DFT results

MoOF4 adsorbed on wurtzite CoO(0001) with 5.7 bridging OH per nm² (a model of cobalt's native oxide) (1.40 nm² cell, gas at 10 Pa) was studied in transition-state theory on rev-vdW-DF2//r²SCAN+rVV10 (remark: not checked against measurements; includes a rearrangement of the surface; this method nearly closes the oxide's gap), where its log₁₀ of the equilibrium fractional surface coverage of the undissociated molecule at 250 °C, reactions excluded equals 0.0.
B-doped wurtzite AlN with B on 16.7% of cation sites, confined to alternate (0001) planes (σ = 0, Al<sub>40</sub>B<sub>8</sub>N<sub>48</sub> cell, lowest unconstrained +P → −P path found for 48 f.u.) was studied in PBEsol (remark: not checked against measurements), where its polarization switching barrier equals 82.9 meV per formula unit.
the dissociation of adsorbed Ta(C<sub>2</sub>H<sub>5</sub>)Cl<sub>4</sub> into adsorbed TaCl<sub>4</sub> and C<sub>2</sub>H<sub>5</sub> on the Al-terminated Al<sub>3</sub>Ta(110) surface was studied in RPBE//rev-vdW-DF2 (remark: this method puts whole depositions too far uphill; the program warned about an electronic state), where its reaction energy E<sub>rxn</sub>, non-interacting separate adsorbates equals -0.93 eV.
The Mg<sub>Si</sub>–Sn<sub>Si</sub> pair in alpha-quartz O<sub>2</sub>Si (space group P3<sub>2</sub>21) (N↑ − N↓ equivalent to 0 μB at q = 0 and 1 μB at q = -1) was studied in HSE06 (remark: it has rearranged away from the named sites; a lower electronic state was found; one vibration describes it poorly; such values missed their lab check), where its Huang–Rhys S of the final charge state 0 after a vertical transition at the geometry of charge state -1 equals 110, its effective harmonic phonon energy of the q = 0 potential energy curve in the 0/-1 configuration coordinate diagram equals 27 meV, its Huang–Rhys S of the final charge state -1 after a vertical transition at the geometry of charge state 0 equals 180, its effective harmonic phonon energy of the q = -1 potential energy curve in the 0/-1 configuration coordinate diagram equals 19 meV and its full width at half maximum of the emission band at 0 K for electron capture at charge 0 equals 0.53 eV.
Within HSE06, the point defect Fe<sub>Ga</sub> in monoclinic GaInO<sub>4</sub>Zn (space group P2/m) (cation-ordered structure, total magnetic moment 4 μB for q = +1 and 5 μB for q = 0) (remark: such values missed their lab check) is found to have a reorganisation energy λ for q = +1, starting at the q = 0 equilibrium geometry of 0.90 eV, a Huang–Rhys S of the final charge state +1 after a vertical transition at the geometry of charge state 0 of 18, an effective harmonic phonon energy of the q = +1 potential energy curve in the +1/0 configuration coordinate diagram of 44 meV, a reorganisation energy λ for q = 0, starting at the q = +1 equilibrium geometry of 1.16 eV, a Huang–Rhys S of the final charge state 0 after a vertical transition at the geometry of charge state +1 of 24 and an effective harmonic phonon energy of the q = 0 potential energy curve in the +1/0 configuration coordinate diagram of 44 meV.
Si0.5Ge0.5(100)-(2×1), with one Cl on each dimer atom, after replacing 1.6 Cl per nm² by F (1.23 nm² cell) was studied in r²SCAN+rVV10 (remark: from a provisional projection; one random arrangement of the alloy), where its mean back-bond ICOHP before the modification step for surface silicon that takes up 1 added F (only bonds to germanium and silicon that remain intact) equals -5.27 eV and its bond-averaged ICOHP after surface treatment for the surviving backbonds to Ge and Si of a surface Si atom with 1 newly attached F equals -5.43 eV.
yttrium-doped tetragonal HfO<sub>2</sub> (space group P42/nmc) with Y on 6.25% of its cation sites and compensating vacancies on 1.56% of its O sites (epitaxial constraint: polar phase (111), biaxial strain +1%, orientation of lowest energy for this phase, 1 SQS, Hf<sub>30</sub>Y<sub>2</sub>O<sub>63</sub>) was studied in r²SCAN+rVV10 (remark: not checked against measurements; the tetragonal cell is distorted, and is tetragonal only on average), where its average high-frequency dielectric constant ε<sub>∞</sub> equals 4.67.
the reaction Ta((CH3)3CN)(N(CH3)2)* → Ta(N(CH3)2)* + (CH3)3CN* on Si-terminated TaSi2(10-12) was studied in harmonic transition-state theory on rev-vdW-DF2 (remark: this method missed its lab check on barriers), where its log10 of the forward rate coefficient in s⁻¹ at 200 °C equals -3.4, its log10 of the forward rate coefficient in s⁻¹ at 300 °C equals -0.5, its log10 of the forward rate coefficient in s⁻¹ at 400 °C equals 1.5 and its log10 of the reverse rate coefficient in s⁻¹ per surface site at 300 °C, for unit coverages of the reacting species equals 2.4.
The Ge<sub>Si</sub>–V<sub>Si</sub> pair in CaF2-type NiSi<sub>2</sub> (most stable configuration on the diffusion path) was studied in PBEsol (remark: not checked against measurements), where its relaxation volume equals -7.8 Å³.
Within HSE06, wurtzite Al0.75Sc0.25N with Be on 18.8% of the cation sites and compensating vacancies on 6.25% of the N sites (stress-free, one quasi-random Al27Sc12Be9N45 cell) is found to have a stiffened longitudinal acoustic velocity along c of 8.59 km s⁻¹.
the electron-induced heterolysis Zr(OH)<sub>3</sub> → Zr(OH)<sub>2</sub>⁺ + OH⁻ in the gas phase was studied in B2GP-PLYP-D3(BJ)//ωB97X-D3(BJ) (remark: not checked against measurements), where its thermochemical threshold at 0 K equals 10.13 eV.
An O atom (in OH; bonded to H, and to 3 Mo of the surface; one of 2 alike) of reacted H2O2 (split into 2 × OH (on Mo)) on Mo(110) (clean surface) (areal coverage of 0.89 per square nanometer) was studied in r²SCAN+rVV10 (remark: other products may be lower), where its bonded O–H distance equals 0.96 angstrom, its d<sub>min</sub>(O_ads–Mo_surf) equals 2.14 angstrom, its longest O–Mo bond length to the surface equals 2.23 angstrom and its height above the topmost non-hydrogen atom of the adsorbate-free surface equals 1.4 angstrom.
A freestanding 0.54-nm-thick (010)-oriented thin film of orthorhombic PtSi (space group Pnma) (3-monolayer film, J ∥ [100], 300 K) was studied in RPBE on rescaled r²SCAN geometries (remark: not checked against measurements), where its ballistic conductance per width G/W at -0.2 eV relative to the Fermi level equals 4.89 G₀/nm, its ballistic conductance per width G/W at -0.1 eV relative to the Fermi level equals 4.15 G₀/nm, its ballistic conductance per width G/W at +0.1 eV relative to the Fermi level equals 3.48 G₀/nm and its ballistic conductance per width G/W at +0.2 eV relative to the Fermi level equals 3.76 G₀/nm.
a neutral Li atom interacting with a neutral B atom in vacuum (lowest state identified, spin-unrestricted SCF) was studied in scalar-relativistic r²SCAN, where its expectation value of S² at a separation of 0.05 Å equals 2.01, its expectation value of S² at a separation of 0.07 Å equals 2.01, its expectation value of S² at a separation of 0.1 Å equals 2.01, its expectation value of S² at a separation of 0.125 Å equals 2.01, its expectation value of S² at a separation of 0.15 Å equals 2.01 and its expectation value of S² at a separation of 0.2 Å equals 2.01.
The etch step (*Si)3Si(OH) + H2O(g) → (*Si)2Si(OH)2 + *SiH (H2O breaking the Si-Si back bond) on H-Si(111) surface with each top Si atom singly terminated (1.15 nm² surface cell) was studied in HSE06-D3(BJ)//r²SCAN+rVV10 with a CCSD(T) cluster correction (remark: r2SCAN+rVV10 missed its lab check on barriers), where its ΔE‡ relative to the adsorbed reactants equals 2.18 eV, its transition-state energy relative to the separated reactants equals 1.79 eV and its reverse barrier equals 1.91 eV.
The reaction Si-Si + NH3 → Si-NH2 + H-Si of one molecule with one Si-Si bond in amorphous SiOₓ with x = 1.5 (modelled as Si44O66) (at one 2.29 Å bond picked as typical, with the attacked Si bonded to 2 O and 2 Si, and the leaving Si to 1 O and 3 Si at angles of 101°, 104° and 110° to the bond) was studied in r²SCAN+rVV10 (remark: the glass is a bond-switching model), where its calculated supercell bandgap at the Γ point prior to insertion of the molecule equals 3.02 eV, its calculated E<sub>g</sub>(Γ) of the cell in the reactant complex equals 3.04 eV, its calculated Γ-point band gap of the cell at the transition state equals 2.96 eV and its calculated E<sub>g</sub>(Γ) of the product cell equals 3.18 eV.
the gas-phase dissociative ionization e⁻ + NHEt → NEt⁺ (rearranged) + H + 2 e⁻ (parent molecule: ethylaminyl radical) was studied in PBE0-D3(BJ)//ωB97X-D3(BJ) (remark: not checked against measurements), where its thermochemical threshold at 0 K equals 10.45 eV.
An In atom (bonded to 5 O; 3.50 Å from the defect) (the higher in shift of 2 such) at interstitial H (charge -1; as H on metal; nearest metals Zn at 1.6 Å, Zn at 1.7 Å, In at 3.0 Å, Zn at 3.3 Å and In at 3.4 Å) in amorphous In-Zn-O with In:Zn = 2:1 was studied in r2SCAN (remark: not checked against measurements; a learned potential made the glass; usually not the lowest form at this charge; without the cell's charged background, about 0.2 eV higher per unit of positive charge; with the core hole its sign may differ), where its initial-state In 1s core-level binding energy shift relative to the In average in the defect-free film equals 0.55 eV and its initial-state In 1s core-level binding energy shift relative to the same atom in the defect-free structure equals 0.16 eV.
Within transition-state theory on optB88-vdW//r²SCAN+rVV10 (no better than guessing on published processes), the initial uptake of Si2H6 with no inhibitor on bare Si(100), with buckled dimers (p(2×2)) versus amorphous Al2O3 with 7.2 OH per nm² (precursor at 10 Pa) (remark: r2SCAN+rVV10 missed its lab check on sticking probabilities; first steps on ideal surfaces, not a film's selectivity; one patch of a glass that a learned potential made; the slab has a lower form; this approach missed its lab check on selectivity) is found to have a log10 of the ratio of the uptake rate on bare Si to that on Al<sub>2</sub>O<sub>3</sub> at 400 °C of 5.4.
One Ar atom in amorphous SiBCN (hydrogen content 8 at.%, cell composition Si<sub>28</sub>B<sub>24</sub>N<sub>54</sub>C<sub>8</sub>H<sub>10</sub>) (at the diffusion bottleneck of one supercell, ring containing 8 Si, 3 B and 11 N, centred 1.98 Å from the nearest atom of the undistorted network, closest approach Ar···H 2.27 Å) was studied in transition-state theory on r²SCAN+rVV10 (remark: not checked against measurements; the glass is a bond-switching model; may hold only below about 10^5 Pa; uncertain by an order of magnitude or more; a real film may be far more permeable), where its cell-specific log10 permeability (mol/(m s Pa), dilute gas, T = 25 °C) equals -40.2.
Within B3LYP-D4/C-PCM, the second transition state in the aqueous oxidation of the Si-Si bond of SiH2(OH)-SiH2F (a cluster model of silicon) by HO2⁻ (3 further explicit waters, etchant at 1 mol/L, multistep oxidation; at this point: Si-O forms, Si-Si breaks, O-O breaks and 3 H transfers) is found to have a Si–Si distance to the leaving group of 2.439 angstrom, an imaginary frequency (absolute value) of 297 cm⁻¹, a d(Si–O) of the forming bond of 2.659 angstrom and an attack angle relative to the bond to the leaving group of 39 °.
gaseous RuO3(OSi(OH)(OSiH3)2)(OH) was studied in ωB97X-D3(BJ) (remark: a species has a lower, rearranged form), where its electric dipole moment equals 1.02 D.
An O atom (bonded to 3 In and 1 Zn at 1.99 to 2.54 Å) in a-InGaZnO (In:Ga:Zn = 5:1:3) (defect-free, melt-quenched sample 4) was studied in r2SCAN (remark: such values missed their lab check; a learned potential made the glass; the sign means little, as η is near 1), where its ¹⁷O quadrupole coupling C_Q (eQV_zz/h) equals -2.73 MHz and its EFG tensor asymmetry equals 0.92.
Within RPBE//rev-vdW-DF2, the reaction SiN* → N* + Si* on Al/Sc-terminated Al3Sc(111) (remark: not checked against measurements) is found to have a reaction energy E<sub>rxn</sub>, non-interacting separate adsorbates of -0.18 eV.